DFT results

[GGA-PBEsol] Si6CGe5 [P3m1], (0001) plane strained biaxially by -1.5% (remark: doubtful): strain energy = 5.642 meV/atom
[rev-vdW-DF2] Ge2SSe, 2D sheet, isotropic in-plane strain of +2%: strain energy = 5.416 meV/atom, mean in-plane 2D stress (positive = tensile) = 1.028 N/m
[MACE-MPA-0 (machine-learned potential)] HfSTe, sheet, +2.4% biaxial strain in its plane: strain energy = 9.081 meV/atom, mean in-plane 2D stress (positive = tensile) = 1.382 N/m
[GGA-PBE] In2GaAlAs4 [Pm], under biaxial strain of +3% in the (100) plane, other dimensions fixed: strain energy = 18.07 meV/atom, mean in-plane stress σ∥ (positive = tensile) = 3.526 GPa
[PET-OMAD-S+D3(BJ) (machine-learned potential)] InGaAs2 [R3m], under biaxial strain of -4.5% in the (0001) plane, other dimensions fixed: strain energy = 51.21 meV/atom, mean in-plane stress σ∥ (positive = tensile) = -8.162 GPa
[PET-OMAD-S+D3(BJ) (machine-learned potential)] chalcopyrite copper gallium diselenide, (001) plane strained biaxially by -1.5%: strain energy = 2.170 meV/atom, mean in-plane stress σ∥ (positive = tensile) = -1.121 GPa
[PET-OMAD-S (machine-learned potential)] PtIr2Al6 [Pmmm], (001) plane strained biaxially by -1%: strain energy = 3.932 meV/atom, mean in-plane stress σ∥ (positive = tensile) = -3.811 GPa
[GGA-PBE] CaRh2O4 [Fd-3m], +1.5% uniaxial strain along [111]: strain energy = 1.352 meV/atom, σ_uniaxial (tensile > 0) = 2.317 GPa
[MACE-MPA-0 (machine-learned potential)] α-tin [Fd-3m], (111) plane strained biaxially by -0.5%: strain energy = 0.286 meV/atom, mean in-plane stress σ∥ (positive = tensile) = -0.259 GPa
[rigid-ion Morse (force field)] MgSiO3 [R3c], +2.4% biaxial strain in the (0001) plane: strain energy = 16.26 meV/atom, mean in-plane stress σ∥ (positive = tensile) = 11.71 GPa
[PET-OMat-S (machine-learned potential)] B2 TiCo [Pm-3m], -0.75% strain applied along the [111] axis: strain energy = 0.427 meV/atom, σ_uniaxial (tensile > 0) = -1.357 GPa
[EAM (force field)] silver (Ag), +3.6% strain applied along the [110] axis: strain energy = 4.815 meV/atom, σ_uniaxial (tensile > 0) = 2.320 GPa
[GGA-PBEsol] Mg5ZnO6 [C2/m], -2.4% biaxial strain in the (001) plane: strain energy = 12.42 meV/atom, mean in-plane stress σ∥ (positive = tensile) = -9.063 GPa
[GGA-PBE] KBa4Sb3O [I4/mcm], (010) plane strained biaxially by -1.5%: strain energy = 2.720 meV/atom, mean in-plane stress σ∥ (positive = tensile) = -0.795 GPa
[SevenNet-l3i5 (machine-learned potential)] ZnGeCSe [I2_12_12_1], (100) plane strained biaxially by +4.5%: strain energy = 22.14 meV/atom, mean in-plane stress σ∥ (positive = tensile) = 4.371 GPa
[PET-OMat-S (machine-learned potential)] Fe2AsCl, 2D sheet, uniaxial Δa/a0 = +0.8%, with a the shortest lattice vector: strain energy = 0.002 meV/atom, uniaxial stress as force per unit width (positive for tension) = 0.001 N/m
[r²SCAN] BST50 (BaSrTi2O6) [Cm], [100]–[010] shear strain: +3%: strain energy = 1.375 meV/atom, shear stress component = 1.455 GPa
[MACE-MPA-0 (machine-learned potential)] tungsten disulfide (WS2), 2D sheet, uniaxial Δa/a0 = +3%, with a the shortest lattice vector: strain energy = 6.831 meV/atom, uniaxial stress as force per unit width (positive for tension) = 2.299 N/m
[GGA-PBE] InGaSe2, 2D sheet, isotropic in-plane strain of +0.75%: strain energy = 0.872 meV/atom, mean in-plane 2D stress (positive = tensile) = 0.533 N/m
[PET-OMat-S (machine-learned potential)] TaNb2C3 [Immm], [010]–[100] shear strain: +3%: strain energy = 4.183 meV/atom, shear stress component = 3.998 GPa
[rev-vdW-DF2] metatelluric acid (H2TeO4) [P2_12_12_1], (001) plane strained biaxially by -1.5%: strain energy = 1.056 meV/atom, mean in-plane stress σ∥ (positive = tensile) = -0.695 GPa
[Stillinger-Weber (force field)] CdZnSSe [P3m1], (0001) plane strained biaxially by -1%: strain energy = 2.005 meV/atom, mean in-plane stress σ∥ (positive = tensile) = -1.362 GPa
[SevenNet-l3i5 (machine-learned potential)] YTaAg2Cu8 [R3m], under biaxial strain of +2% in the (0001) plane, other dimensions fixed: strain energy = 9.948 meV/atom, mean in-plane stress σ∥ (positive = tensile) = 5.287 GPa
[GGA-PBE] Sc2H3P3O9 [P6_3/m], (0001) plane strained biaxially by +0.75%: strain energy = 0.109 meV/atom, mean in-plane stress σ∥ (positive = tensile) = 0.252 GPa